Computed values

1. Na3OPSe3 (space group Cmc21): DFT-r2SCAN P 3p electron count per atom (filled states) 1.7, centre of gravity of the occupied P 3p states with respect to the top of the valence band -4.90 eV, O 2p electron count per atom (filled states) 5.0, centre of gravity of the occupied O 2p states with respect to the top of the valence band -3.97 eV, Se 4p electron count per atom (filled states) 4.8, centre of gravity of the occupied Se 4p states with respect to the top of the valence band -1.42 eV
2. Ga4Gd2InPt3 (space group Cmc21): DFT-r2SCAN volume per atom 19 Å3/atom
3. LiPtTlZr (space group F-43m): DFT-r2SCAN electron effective mass for density of states calculations 2.8 mₑ, effective DOS Nc (T = 300 K) 1.2e+20 cm⁻³, energy separation between the two lowest conduction bands 0.80 eV, effective mass of holes 0.63 mₑ, m*_DOS,h 4.2 mₑ, effective density of states at the valence band edge at 300 K 2.1e+20 cm⁻³
4. C13H15FN2O2 (space group C2/c): r2SCAN with spin–orbit coupling spin splitting of the valence band 0.00 meV, VB spin-splitting coefficient α 0.00 eV Å, spin splitting ΔCB 0.00 meV, coefficient α of the linear-in-k spin splitting in the conduction band 0.00 eV Å